First-principles data

YBi5Sc2O12 (P1) by SevenNet-0 (machine-learned potential) -> formation energy -2.1 eV/atom
CdSnPAs (I2_12_12_1, no. 24) by PBEsol -> bulk modulus 59 GPa
HfTiB4 (I-4m2, no. 119), (100) facet, d_slab = 4.8 Å by LDA (remark: doubtful: it includes the strain energy of another functional's geometry) -> surface energy 4.2 J/m2
Zr6AlTe2 (P31m, no. 157), Al_i⁰ defect, supercell size: 27 atoms by PBEsol -> density of states within about 0.4 eV of the Fermi level 0.700 states/eV per atom
Li2CuTaTe4 (P-42m, no. 111) by r2SCAN -> formation energy -0.6 eV/atom
L12 Pt3Sn, Si_Sn defect, 25% Si doping by PBEsol -> density of states within about 0.4 eV of the Fermi level 0.302 states/eV per atom
ZrSnPtS6 (Cm, no. 8), 2D slab, 1-layer-thick film by r²SCAN+rVV10 -> mean distance to the nearest neighbour 2.459 Å, height between the outermost atoms 3.015 Å, lattice constant a 3.617 Å, lattice constant b 18.29 Å
CaZrIr2 (P4/mmm, no. 123) by MVS -> density of states within about 0.4 eV of the Fermi level 0.340 states/eV per atom
AgBGeO4 (I-4, no. 82), (100) facet, d_slab = 9.7 Å by LAK -> electron affinity 3.5 eV
Cu3PSe4 (P-43m) by HSE12s -> density of states within about 0.4 eV of the Fermi level 0.152 states/eV per atom
YIrPtSi2 (P4/nmm), (100) surface, 10.2 Å film by r²SCAN+D3(BJ)-ATM -> work function 4.4 eV
La2AgSi3 (P-6m2, no. 187) by PBEsol -> density of states within about 0.2 eV of the Fermi level 0.622 states/eV per atom, shear modulus (Hill average) 39.42 GPa, Young's modulus (Hill average) 102.6 GPa, elastic constant C11 135.6 GPa, elastic constant C12 83.14 GPa, elastic constant C13 56.39 GPa
Cs2MnBr6 (Fm-3m, no. 225) by r2SCAN -> volume 34 Å³/atom
2H-tantalum disulphide, Ge_S defect, 1/16 substitution by HSE06 -> density of states within about 0.4 eV of the Fermi level 0.457 states/eV per atom
Ca4ZnSn2 (R-3m, no. 166), As_Sn defect, 1/8 substitution by r2SCAN -> largest spin moment on one atom 0.046 μB
Be2Zn2TeSe3 (Pm, no. 6) by PBEsol -> volume 21 Å³/atom
CdClI (P21/m), sheet, 3 layers by r²SCAN+D3(BJ)+SOC -> cleavage energy 0.2 J/m2
chalcopyrite silver selenogallate by LDA -> calculated gap between filled and empty levels 0.174 eV
RbAu2PSe4 (I222) by PET-MAD-S 1.6 (machine-learned potential) -> formation energy -0.4 eV/atom
Mg2Sc2Co (I4/mmm, no. 139), (101) facet, d_slab = 12.3 Å by PBEsol+SOC -> calculated band gap 0.0 eV
Zr8C4O3 (C2/m, no. 12), Vac_C⁰ defect (site 1 of 3), supercell size: 30 atoms by r2SCAN -> mean outward shift of the defect site's first shell of neighbours 0.041 Å, largest shift of a host atom 0.080 Å
Pt2Ni2Cu2Al9 (P-3m1, no. 164), Sn_Al defect (next to 6 Ni), 1/27 substitution by r2SCAN -> lattice constant a 4.162 Å, lattice constant c 14.96 Å, mean distance from the doped site to its 6 nearest neighbours 2.557 Å, change in volume per atom 1.085 %
Mg2Sc2Cu (I4/mmm, no. 139) by PBEsol -> bulk modulus 57 GPa
ZrSHBr, Vac_Zr⁰ defect in a sheet, supercell size: 48 atoms by r²SCAN+rVV10 (remark: doubtful) -> ionization potential 5.2 eV
SrMnPdAs2 (I-4m2, no. 119), (100) facet, d_slab = 8.3 Å by HSE06 (remark: doubtful) -> work function 4.0 eV
CuAg3Cd2I8 (C2, no. 5) by PET-OMat-S (machine-learned potential) -> formation energy -0.5 eV/atom
Y5RhPd4 (P4/mmm, no. 123) by vdW-DF3-opt2 (remark: doubtful: it includes the strain energy of another functional's geometry) -> formation energy -0.9 eV/atom
CoNi3Al4 (Pmmm, no. 47), Cd_Al defect (next to 4 Co and 4 Ni), 1/16 substitution by OFR2 -> density of states within about 0.4 eV of the Fermi level 0.530 states/eV per atom
In5AlP4Sb2 (P3m1), As substituting for Sb (site 1 of 2), 1 in 6 by r2SCAN -> substitution energy -0.7 eV
HfZrSSe3 (Cm, no. 8), 2D slab, 2L by rev-vdW-DF2 -> cleavage energy 0.3 J/m2
ZrSnS3Se (C2/m, no. 12), In_Sn defect (next to 4 S and 2 Se), 1/4 substitution by r2SCAN -> substitution energy 0.3 eV
MgCd2S2Te (P3m1, no. 156), (11-20) facet, d_slab = 6.4 Å by PBEsol -> ionization potential 5.6 eV